Calculated properties

* hydroxylated monoclinic ZrO2 (-111) surface with a bridging OH density of 4.5 nm⁻², reaction O-H* + MoO2Cl2 → O-MoOCl2(OH)*, supercell area of 1.33 nm²: HSE06-D3(BJ)//r2SCAN+rVV10 (remark: r2SCAN+rVV10 missed its lab check on barriers) TS energy relative to separated reactants -1.65 eV
* clean W(110), reaction Mo(cht)(CO)3 → C10H7MoO3* + H* (by C-H scission; Mo(cht)(CO)3 = tricarbonyl(cycloheptatriene)molybdenum) at a full inhibitor layer of bis(dimethylamino)dimethylsilane (bound by SiMe2(NMe2)2 → SiC4H12N* + C2H6N*; 1.3 per nm²), supercell area of 1.48 nm²: optB88-vdW//r2SCAN+rVV10 (remark: not checked against measurements; the inhibitors move aside, over an unknown barrier; the top may be a constrained point on the way into the layer) TS energy relative to separated reactants 0.92 eV, ΔETS = ETS(with inhibitor) − ETS(without inhibitor), best site on each surface 5.63 eV